crystal & case & functional & remark & migration energy of the substitutional silver–copper vacancy complex along [$\bar{1}$01] [eV] & migration energy of the substitutional silver–copper vacancy complex along [1$\bar{2}$1] [eV] \\
\hline
Ag diffusion along the coincidence interface of Cu(111) with bcc Ta(110) & CSL-type match of 14:10 surface cells, in-plane rotation 10.2°, Ta strain 3.1% and -2.7% & PBEsol & the same calculation in r2SCAN missed its lab check; an idealized interface & 1.07 & 1.07 \\